Simulation summary

formula	space group	system	theory	result	experimental value
Al3 Ga2 In1 S3 Se3	#157	-	HSE06+D3	density 3.788 g/cm³; mean nearest-neighbour distance 2.400 Å; a 6.425 Å; length of lattice vector c 8.197 Å; mean bond length at the Ga site for 4-fold coordination 2.453 Å; mean bond length at the In site for 4-fold coordination 2.603 Å	-
SnSe	R-3m	-	r2SCAN+rVV10	density 5.727 g/cm³; mean nearest-neighbour distance 2.732 Å; a 4.050 Å; length of lattice vector c 24.21 Å; average distance from the Sn site to its 3 nearest neighbors 2.732 Å	SnSe (orthorhombic, Pnma): density = 6.18 g/cm³
Al1 C2 Ga1 Y6	#225	-	r2SCAN	density 4.698 g/cm³; mean nearest-neighbour distance 2.638 Å; a 9.743 Å; mean bond length at the C site for 6-fold coordination 2.436 Å	-
RbNaMg2P2	P4mm	-	PBEsol	density 2.478 g/cm³; mean nearest-neighbour distance 2.832 Å; a 4.359 Å; length of lattice vector c 7.723 Å; average distance from the Rb site to its 13 nearest neighbors 3.627 Å	-
Ba1 Ca1 Te2	#123	-	r2SCAN	density 4.618 g/cm³; mean nearest-neighbour distance 3.386 Å; a 4.793 Å; length of lattice vector c 6.772 Å; average distance from the Ba site to its 6 nearest neighbors 3.388 Å	-
AgGaTe2	I-42d	-	r2SCAN	density 5.859 g/cm³; mean nearest-neighbour distance 2.679 Å; a 6.357 Å; length of lattice vector c 12.14 Å; mean bond length at the Ag site for 4-fold coordination 2.783 Å	density = 6.05 g/cm³ (chalcopyrite, X-ray), a = 6.301, c = 11.96 Å (chalcopyrite, 298 K)
Al1 C1 Ti2	#160	-	r2SCAN	density 4.035 g/cm³; mean nearest-neighbour distance 2.297 Å; a 3.049 Å; length of lattice vector c 20.66 Å; average distance from the Ti site to its 3 nearest neighbors 2.101 Å	Al1 C1 Ti2 (P63/mmc): density = 4.11 g/cm³
Mo5 Nb6 W1	#44	-	r2SCAN	density 10.15 g/cm³; mean nearest-neighbour distance 2.778 Å; a 4.553 Å; cell parameter along the b axis 13.63 Å; length of lattice vector c 6.439 Å; mean bond length at the W site for 8-fold coordination 2.788 Å	-
α-LaS2	P21/c	-	r2SCAN	density 4.809 g/cm³; mean nearest-neighbour distance 2.637 Å; a 8.215 Å; cell parameter along the b axis 4.150 Å; length of lattice vector c 8.226 Å; conventional-cell β 90.08 °	LaS2 (tetragonal): density = 4.9 g/cm³
Ag3 As1 O4	#218	+2% biaxial strain parallel to (001)	r2SCAN	density 6.548 g/cm³; mean nearest-neighbour distance 1.952 Å; minimum first-shell coordination distance d$_{min}$ of Ag 2.346 Å; first-shell Ag bond distance (max.) 2.414 Å; out-of-plane strain ε$_⊥$ for the (001) orientation -2.570 %	unstrained Ag3 As1 O4 (P-43n): density = 6.657 g/cm³
LaHf2In3	P4/mmm	-	r2SCAN	density 9.483 g/cm³; mean nearest-neighbour distance 3.088 Å; a 3.781 Å; length of lattice vector c 10.29 Å; average distance from the Hf site to its 14 nearest neighbors 3.313 Å	-
B2 Pb1 S1 Se3	#5	-	r2SCAN	density 5.457 g/cm³; mean nearest-neighbour distance 2.159 Å; a 5.423 Å; cell parameter along the b axis 10.53 Å; length of lattice vector c 5.912 Å; conventional-cell β 116.2 °	-
As2 Ga6 P3 Sb1	#115	-	r2SCAN	density 4.842 g/cm³; mean nearest-neighbour distance 2.417 Å; a 3.984 Å; length of lattice vector c 16.91 Å; average distance from the Ga site to its 4 nearest neighbors 2.442 Å	-
BAl3P3Sb	Amm2	-	r2SCAN	density 3.169 g/cm³; mean nearest-neighbour distance 2.220 Å; a 3.831 Å; cell parameter along the b axis 7.653 Å; length of lattice vector c 10.95 Å; average distance from the B site to its 4 nearest neighbors 2.187 Å	-
Bi1 Li1 Rb2	#63	-	r2SCAN	density 3.864 g/cm³; mean nearest-neighbour distance 3.262 Å; a 11.24 Å; cell parameter along the b axis 8.938 Å; length of lattice vector c 6.621 Å; average distance from the Li site to its 2 nearest neighbors 2.754 Å	-
Mo2 Si3 Ta1	#38	-	r2SCAN	density 8.632 g/cm³; mean nearest-neighbour distance 2.649 Å; a 4.581 Å; cell parameter along the b axis 4.628 Å; length of lattice vector c 8.295 Å; average distance from the Ta site to its 10 nearest neighbors 2.711 Å	-
Mo3 Se8 Sn1	#148	-	r2SCAN	density 6.572 g/cm³; mean nearest-neighbour distance 2.584 Å; a 9.094 Å; length of lattice vector c 10.99 Å; average distance from the Sn site to its 6 nearest neighbors 2.871 Å	-
Be1 Hg5 Se2 Te4	#156	-	r2SCAN	density 7.423 g/cm³; mean nearest-neighbour distance 2.658 Å; a 4.446 Å; length of lattice vector c 21.96 Å; average distance from the Be site to its 4 nearest neighbors 2.594 Å	-
C3 Hf1 Zr2	#156	-	HSE06	density 6.787 g/cm³; mean nearest-neighbour distance 2.187 Å; a 3.577 Å; length of lattice vector c 8.764 Å; average distance from the Zr site to its 4 nearest neighbors 2.194 Å	-
Ga4As3P	Cm	-	r2SCAN	density 5.025 g/cm³; mean nearest-neighbour distance 2.409 Å; a 14.73 Å; cell parameter along the b axis 3.955 Å; length of lattice vector c 6.848 Å; conventional-cell β 117.7 °	-
Co6 Cu3 Nb1 Ta2	#71	-	PBEsol	density 11.50 g/cm³; mean nearest-neighbour distance 2.498 Å; a 4.075 Å; cell parameter along the b axis 5.797 Å; length of lattice vector c 12.21 Å; mean bond length at the Nb site for 8-fold coordination 2.500 Å	-
Ba1 Ca1 O6 Ra1 S1	#216	-	r2SCAN	density 6.653 g/cm³; mean nearest-neighbour distance 2.006 Å; a 8.096 Å; average distance from the S site to its 6 nearest neighbors 1.708 Å	-
Ag3 Ga1 Sr1	#107	-	PBEsol	density 7.268 g/cm³; mean nearest-neighbour distance 2.711 Å; a 4.679 Å; length of lattice vector c 10.04 Å; average distance from the Sr site to its 18 nearest neighbors 3.517 Å	-
Ge6 O8 Si1	#216	-	HSE06	density 4.053 g/cm³; mean nearest-neighbour distance 1.819 Å; a 9.898 Å; average distance from the Ge site to its 2 nearest neighbors 1.908 Å	-
Al2 Ga1 N3	#44	-	r2SCAN	density 4.270 g/cm³; mean nearest-neighbour distance 1.896 Å; a 3.122 Å; cell parameter along the b axis 9.364 Å; length of lattice vector c 4.409 Å; average distance from the N site to its 4 nearest neighbors 1.911 Å	-
Ag3 Cu1 Sr2 Te4	#21	-	HSE06	density 6.543 g/cm³; mean nearest-neighbour distance 2.956 Å; a 6.057 Å; cell parameter along the b axis 14.88 Å; length of lattice vector c 6.040 Å; mean bond length at the Ag site for 8-fold coordination 2.951 Å	-
Ni2CuSn	P63/mmc	-	r2SCAN	density 9.000 g/cm³; mean nearest-neighbour distance 2.429 Å; a 4.175 Å; length of lattice vector c 7.325 Å; average distance from the Cu site to its 8 nearest neighbors 2.634 Å	-
Ag1 B1	#166	-	r2SCAN	density 7.993 g/cm³; mean nearest-neighbour distance 2.197 Å; a 2.993 Å; length of lattice vector c 19.06 Å; average distance from the Ag site to its 6 nearest neighbors 2.668 Å	-
Ni1 Pd1 Si4	#123	-	r2SCAN	density 5.309 g/cm³; mean nearest-neighbour distance 2.376 Å; mean bond length at the Ni site for 8-fold coordination 2.353 Å; mean bond length at the Pd site for 8-fold coordination 2.488 Å	-
MgInAl	Imma	-	r2SCAN	density 4.119 g/cm³; mean nearest-neighbour distance 2.831 Å; a 5.257 Å; cell parameter along the b axis 6.901 Å; length of lattice vector c 7.384 Å; average distance from the In site to its 6 nearest neighbors 2.986 Å	-
Sn2 Sr1	#141	-	r2SCAN	density 5.428 g/cm³; mean nearest-neighbour distance 3.108 Å; a 4.619 Å; length of lattice vector c 18.64 Å; average distance from the Sn site to its 3 nearest neighbors 2.899 Å	-
In2 O3	#194	-	r2SCAN	density 6.872 g/cm³; mean nearest-neighbour distance 2.126 Å; a 3.517 Å; length of lattice vector c 12.53 Å; average first-shell bond length around the In site 2.174 Å	In2 O3 (cubic, Ia-3): density = 7.18 g/cm³ (298 K)